EuLaPd2Sb2 (No. 164) by r2SCAN → lowest optical phonon at the zone centre (negative if imaginary) 31.04 cm⁻¹
Sr2Hf3O8 (No. 12) by r2SCAN → hole mass (harmonic mean over directions) 2.610 m_e, highest zone-centre vibration of the computed cell 662.2 cm⁻¹
BNbO4 (I-4), on the lattice of BVO4 by r2SCAN → lowest optical phonon at the zone centre (negative if imaginary) 113.2 cm⁻¹
FePt (No. 38) by PBEsol → lowest optical phonon at the zone centre (negative if imaginary) 93.56 cm⁻¹
TiNi4 (No. 87) by r2SCAN → density of states within about 0.4 eV of the Fermi level 1.206 states/eV per atom
HfPt2O6 (No. 162) by HSE06 → calculated smallest direct gap 3.368 eV
BaInSiF (P4/nmm) by PBEsol → volume 23.0 Å³ per atom
SrPtSb (No. 194) by r2SCAN → resistivity times mean free path, ρλ (along c) 61.01 10⁻¹⁶ Ω m²
LaScO3 (No. 11) by r2SCAN (remark: without LO-TO splitting) → highest zone-center phonon 609 cm⁻¹
Ca3Ta2O8 (No. 12) by HISS+SOC → calculated band gap 6.47 eV
FrK2F3 (No. 164) by HSE06 → electron effective mass 0.41 electron masses
BaMn2Bi2 (No. 164) by r2SCAN (remark: not the ground state) → volume 33.0 Å³ per atom